PET-OMat-S (machine-learned potential) predicts that InAl3P2Sb2 (space group P3m1) has a ΔE_f of -0.23 eV per atom.